Calculated properties

Within LC-ωPBE, a •N≡Ga3 center near the interface of Al2SiO5 on GaN(0001) (1.1 Å into the GaN from interface 2, the N face, (000-1), of GaN against Al2SiO5, total charge 0, reaction: among the atoms of N• + H2, a step that breaks N-H and forms N-H) (remark: one path at one site in one model; a more direct path may be much lower; the dangling bond's spin starts on another atom; not checked against measurements) is found to have a TS energy referenced to the separated reactants, neutral dangling bond and gas-phase H2 of 0.93 eV.